DFT results

Q: What does DFT (r2SCAN) give for SrAg4In (F-43m, #216)?
A: The free-carrier plasma energy without interband screening is 5.01 eV, the lowest plasmon energy ħω_pl is 9.25 eV, the plasmonic figure of merit −ε′/ε″ at 633 nm is 0.58, the solar-weighted absorptance of an optically thick sample is 33 %, the luminous transmittance of a 10 nm thick film is 22 % and the ⟨ε2^inter⟩ (800–2500 nm) is 29.

Task: estimate the r2SCAN+rVV10 result for CmBr3·6H2O (P2/c).
Answer: E_form -1.3 eV per atom

Task: estimate the r2SCAN+rVV10 shifted to the HSE06 gap result for C8H15N3O2S (P-1).
Answer: long-wavelength refractive index 1.75, high-frequency relative permittivity 3.05, RI at 589 nm 1.79, double refraction at long wavelengths 0.295, double refraction for 589 nm light 0.342 and reciprocal dispersive power 23

Task: estimate the r2SCAN+rVV10 result for RbPmSe2 (R-3m, #166).
Answer: atomic volume 32 Å^3/atom

Q: What does DFT (r2SCAN) give for Y2CoSi2 (C2/m, #12)?
A: The cobalt site moment is 0.93 Bohr magnetons.

Q: What does DFT (r2SCAN) give for Sc3RhAl3Sn2 (P-62m, #189)?
A: The E_form is -0.8 eV per atom.

Q: What does DFT (r2SCAN) give for FeSn4 (P4/mmm, #123)?
A: The relative change in magnetic moment per unit volumetric strain, (dM/M)/(dV/V) is 0.81 and the modulus of hydrostatic compression is 60.7 GPa.

Q: What does DFT (r2SCAN) give for Sc4MgRh3 (P4/mmm)?
A: The minimum Sc–Rh interatomic distance is 2.79 Å and the minimum Sc–Mg interatomic distance is 2.90 Å.